With GFN1-xTB (tight binding), we obtain for Al2 Ga2 P3 Sb1 (space group R3m) (+2.25% [0001]/[1-100] shear strain) a lowest zone-center optical phonon frequency (negative if imaginary) of 27.35 cm-1.
With SevenNet-l3i5 (machine-learned potential), we obtain for Er2BiS2 (space group I4/mmm) (remark: doubtful: it relaxed to a cell whose proportions differ from the given one's by over 8%) a lowest zone-center optical phonon frequency (negative if imaginary) of 43.35 cm-1.
With HSE06 hybrid DFT, we obtain for Cu1 Sr1 (space group R-3m) (uniaxial [0001] strain of -2%) a lowest zone-center optical phonon frequency (negative if imaginary) of 70.26 cm-1.
Calculations on Cu1 Mo1 Nb1 Ti1 (space group F-43m) with BEEF-vdW yield a lowest zone-center optical phonon frequency (negative if imaginary) of 172.1 cm-1.
Calculations on CaSnWO6 (space group P312) with MACE-MPA-0 (machine-learned potential) yield a lowest zone-center optical phonon frequency (negative if imaginary) of 74.56 cm-1.
With DFT (PBEsol), we obtain for TaP (tantalum monophosphide) (space group I4_1md) (ε_biax = +1.6% in the (001) plane, all other strains zero) a lowest zone-center optical phonon frequency (negative if imaginary) of 137.9 cm-1.
Calculations on Ag1 Hf5 (space group P4/mmm) with r2SCAN meta-GGA yield a lowest zone-center optical phonon frequency (negative if imaginary) of 52.05 cm-1.
With DFT (PBEsol), we obtain for SrCaAuSb (space group F-43m) (+1.5% uniaxial strain along [100], other dimensions held) a lowest zone-center optical phonon frequency (negative if imaginary) of 38.72 cm-1.
Calculations on Ba1 Mg1 O2 (space group P3_121) with DFT (PBEsol) yield a lowest zone-center optical phonon frequency (negative if imaginary) of 76.70 cm-1, a mean phonon thermal conductivity κph at a temperature of 300 K of 4.025 W m-1 K-1, an in-plane (⊥ c) lattice thermal conductivity at 300 K of 3.961 W m-1 K-1, a c-axis phonon thermal conductivity κph at T = 300 K of 4.152 W m-1 K-1 and an average κL at 300 K (isotopically pure) of 4.041 W m-1 K-1.
With PET-OMat-S (machine-learned potential), we obtain for Mg1 Ni3 S4 (space group P-43m) (+3% [001]/[110] shear strain) a lowest zone-center optical phonon frequency (negative if imaginary) of 89.39 cm-1.
With r2SCAN meta-GGA, we obtain for Al3 As2 Ga3 Sb4 (space group P3m1) a lowest zone-center optical phonon frequency (negative if imaginary) of 32.98 cm-1, a mean phonon thermal conductivity κph at a temperature of 300 K of 26.84 W m-1 K-1, an in-plane (⊥ c) lattice thermal conductivity at 300 K of 30.80 W m-1 K-1 and an average κL at 300 K (isotopically pure) of 27.34 W m-1 K-1.
Calculations on Ga1 Ta1 Ti1 Zn1 (space group I-4m2) with PET-MAD-S 1.6 (machine-learned potential) yield a lowest zone-center optical phonon frequency (negative if imaginary) of 136.6 cm-1.
Calculations on ordered IrGa0.5Al0.5 (space group P4/mmm) with BEEF-vdW yield a lowest zone-center optical phonon frequency (negative if imaginary) of 82.23 cm-1.
With PET-OMat-S (machine-learned potential), we obtain for Ga3B2P5 (space group R3m) a lowest zone-center optical phonon frequency (negative if imaginary) of 64.05 cm-1, a mean phonon thermal conductivity κph at a temperature of 300 K of 26.76 W m-1 K-1, an in-plane (⊥ c) lattice thermal conductivity at 300 K of 30.00 W m-1 K-1, a c-axis phonon thermal conductivity κph at T = 300 K of 20.27 W m-1 K-1 and an average κL at 300 K (isotopically pure) of 28.08 W m-1 K-1.
Calculations on Cu1 Ga1 Ni1 (space group Amm2) with r2SCAN meta-GGA yield a lowest zone-center optical phonon frequency (negative if imaginary) of 64.88 cm-1.
Calculations on SiO2 (silicon(IV) oxide) (space group I4_1/amd) with PET-OMat-S (machine-learned potential) yield a lowest zone-center optical phonon frequency (negative if imaginary) of 334.6 cm-1.
With HSE06 hybrid DFT, we obtain for Ac1 Cu1 O6 Te1 (space group P312) (+1.2% [11-20]/[0001] shear strain) a lowest zone-center optical phonon frequency (negative if imaginary) of 96.32 cm-1.
With PET-MAD-S 1.6 (machine-learned potential), we obtain for Cd1 S2 Sn1 (space group P-3m1) a lowest zone-center optical phonon frequency (negative if imaginary) of 37.93 cm-1.
With HSE06+D3, we obtain for AgBO2 (silver metaborate) (space group C2/c) a lowest zone-center optical phonon frequency (negative if imaginary) of 77.91 cm-1.
Calculations on Al4 Ir6 Ta1 V1 (space group I4/mmm) (uniaxial [001] strain of +2.4%) with r2SCAN meta-GGA yield a lowest zone-center optical phonon frequency (negative if imaginary) of 84.82 cm-1.
With DFT (PBEsol), we obtain for Cu1 Li1 S4 Sc2 (space group I-42m) a lowest zone-center optical phonon frequency (negative if imaginary) of 74.45 cm-1, an average high-frequency dielectric constant of 6.575 and a long-wavelength refractive index n∞ averaged over polarisation directions of 2.564.
With r2SCAN meta-GGA, we obtain for Cl4 K2 Rb1 Tl1 (space group P2/m) a lowest zone-center optical phonon frequency (negative if imaginary) of 35.81 cm-1, an average high-frequency dielectric constant of 2.615 and a long-wavelength refractive index n∞ averaged over polarisation directions of 1.617.
With r2SCAN meta-GGA, we obtain for Ag1 Cu2 P1 S4 (space group Pmn2_1) (under biaxial strain of +0.8% in the (001) plane) a lowest zone-center optical phonon frequency (negative if imaginary) of 37.44 cm-1, an average high-frequency dielectric constant of 7.794 and a long-wavelength refractive index n∞ averaged over polarisation directions of 2.792.
With PET-OMAD-S (machine-learned potential), we obtain for In2Ga2AlP5 (space group Imm2) a lowest zone-center optical phonon frequency (negative if imaginary) of 56.95 cm-1.
Calculations on Ca6 Hf1 S6 Se2 (space group Fm-3m) with PET-OMat-S (machine-learned potential) yield a lowest zone-center optical phonon frequency (negative if imaginary) of 80.24 cm-1.
Calculations on ordered Ga0.25Al0.75As (space group P-43m) with DFT (PBEsol) yield a lowest zone-center optical phonon frequency (negative if imaginary) of 79.49 cm-1, a mean phonon thermal conductivity κph at a temperature of 300 K of 40.70 W m-1 K-1 and an average κL at 300 K (isotopically pure) of 41.09 W m-1 K-1.
Calculations on Pt2Si (space group I4/mmm) (-1.2% biaxial strain in the (100) plane) with r2SCAN meta-GGA yield a lowest zone-center optical phonon frequency (negative if imaginary) of 144.7 cm-1.
With r2SCAN meta-GGA, we obtain for Pb3 S1 Se2 Sn1 Te1 (space group Pmm2) a lowest zone-center optical phonon frequency (negative if imaginary) of -35.28 cm-1.
Calculations on Cd1 O3 Sr2 (space group I4/mmm) (at 16 GPa) with DFT (PBEsol) (remark: doubtful) yield a lowest zone-center optical phonon frequency (negative if imaginary) of 94.31 cm-1.
With DFT (PBEsol), we obtain for Lu2Ti2O7 (lutetium dititanate) (space group C2/m) (+3% [001] uniaxial strain, lateral dimensions fixed) a lowest zone-center optical phonon frequency (negative if imaginary) of 98.41 cm-1.
With PET-OMat-S (machine-learned potential), we obtain for As2 Ga5 P1 Sb2 (space group Imm2) a lowest zone-center optical phonon frequency (negative if imaginary) of 47.07 cm-1.
With DFT (PBEsol), we obtain for spinel magnesium orthogermanate (uniaxial [001] strain of +1.2%) a lowest zone-center optical phonon frequency (negative if imaginary) of 199.9 cm-1, a mean phonon thermal conductivity κph at a temperature of 300 K of 29.25 W m-1 K-1, an in-plane (⊥ c) lattice thermal conductivity at 300 K of 29.61 W m-1 K-1, a c-axis phonon thermal conductivity κph at T = 300 K of 28.52 W m-1 K-1 and an average κL at 300 K (isotopically pure) of 30.38 W m-1 K-1.